1. diffusion of the Ti self-interstitial along the (131) twin boundary in C54 TiSi2, with a the shortest axis and c the longest: GGA-PBEsol (remark: not checked against measurements) segregation energy from the same defect in bulk TiSi2 (negative if bound) -0.95 eV